First-principles data

With HISS, we obtain for In7N2P2Sb3 (space group R3m) a density of electronic states g(E) within roughly 0.4 eV on either side of the Fermi level of 0.088 states/eV per atom.

Calculations on a (010) slab of aluminium niobate (AlNbO4) (space group C2/c) (t_film = 15.1 Å) with r2SCAN+rVV10 yield an electron affinity χ of 4.21 eV.